Calculated properties

Be4SO3 (space group P-43m)
functional: r2SCAN meta-GGA
maximum phonon frequency at Γ (simulation cell): 967.3 cm⁻¹
excess enthalpy over a mechanical mixture of F-43m BeS and F-43m BeO: 298.5 meV atom⁻¹

K2IClF2 (space group I4mm)
functional: DFT (PBEsol)
maximum phonon frequency at Γ (simulation cell): 335.1 cm⁻¹

BaSbAsBi (space group Cm)
functional: r2SCAN meta-GGA
maximum phonon frequency at Γ (simulation cell): 198.6 cm⁻¹
excess enthalpy over a mechanical mixture of C2/m BaAs2Bi and C2/m BaSb2Bi: 6.509 meV atom⁻¹

titanium carbide (space group I4/mmm)
functional: MACE-MPA-0 (machine-learned potential)
maximum phonon frequency at Γ (simulation cell): 595.4 cm⁻¹

TaNaKRbSe4 (space group I-4)
functional: MACE-MPA-0 (machine-learned potential)
maximum phonon frequency at Γ (simulation cell): 264.2 cm⁻¹

Mg4SSe3 (space group Amm2)
functional: r2SCAN meta-GGA
maximum phonon frequency at Γ (simulation cell): 327.2 cm⁻¹

Sn2Si8GeC (space group Cm)
functional: r2SCAN meta-GGA
maximum phonon frequency at Γ (simulation cell): 673.8 cm⁻¹
excess enthalpy over a mechanical mixture of P3m1 SnSi4C and P3m1 SnSi4Ge: 15.22 meV atom⁻¹

Li2SOH2 (space group Pmn21)
functional: PBE0
maximum phonon frequency at Γ (simulation cell): 3784 cm⁻¹
excess enthalpy over a mechanical mixture of Ama2 LiOH and Ama2 LiSH: 30.88 meV atom⁻¹